Calculated properties

Within r2SCAN+rVV10, monazite-type CaSeO4 (P21/c) is found to have an average volume per atom of 12.9 Å³ per atom. Within r2SCAN meta-GGA, TlAg6F12 (R-3) is found to have an average volume per atom of 15.1 Å³ per atom.